Computed values

r2SCAN gives MnSn (No. 62) a compression modulus of 56 GPa. r2SCAN gives TmIrGa (Pnma) a compression modulus of 141 GPa. r2SCAN gives KB4O6 (R-3) a compression modulus of 50 GPa. r2SCAN predicts that Nd(IO3)3 (P21/c) has a compression modulus of 37 GPa. r2SCAN+rVV10 gives Ba₂SrLa₅Ga₁₂ (No. 25) a compression modulus of 41 GPa. r2SCAN gives La₃ThO₆I (No. 12) a compression modulus of 61 GPa. r2SCAN+U gives Y18MnMo5O36 (P-1) a compression modulus of 158 GPa. r2SCAN predicts that Lu₃HfV₄O₁₂ (No. 11) has a compression modulus of 197 GPa. PBEsol predicts that KBaPt3AuTl2In2 (Pm) has a compression modulus of 71 GPa. r2SCAN predicts that Bi₉VO₁₆ (No. 85) has a compression modulus of 54 GPa. r2SCAN gives LiAg3Ge2O6 (P63/mcm) a compression modulus of 141 GPa. r2SCAN+rVV10 gives Co₂ZnGa₄Ge (No. 3) a compression modulus of 118 GPa. r2SCAN+rVV10 predicts that Cs₄Bi₂O₅ (No. 2) has a compression modulus of 27 GPa. r2SCAN+rVV10 gives FeC (No. 216) a compression modulus of 272 GPa. r2SCAN+U+rVV10 gives Mn(AsF6)2 (R-3) a compression modulus of 22 GPa. r2SCAN+rVV10 gives 3R-NbSe₂ (No. 160) a compression modulus of 45 GPa. Experimentally, NbSe2 (P63/mmc) has a bulk modulus of 41 GPa. r2SCAN gives RbSbS₃ (No. 4) a compression modulus of 15 GPa. r2SCAN gives RuOsAl2Si (I4mm) a compression modulus of 225 GPa. r2SCAN+U predicts that CoAsO₄ (No. 152) has a compression modulus of 32 GPa. r2SCAN gives Pt₂Zn (No. 164) a compression modulus of 218 GPa. r2SCAN predicts that Fe6AlSi (Fm-3m) has a compression modulus of 166 GPa. r2SCAN gives Hf₁₁Sn₂N₁₀ (No. 187) a compression modulus of 202 GPa. r2SCAN gives ZrMo₃N₆ (No. 31) a compression modulus of 276 GPa. r2SCAN gives Sr₃NiCu₂ (No. 164) a compression modulus of 26 GPa.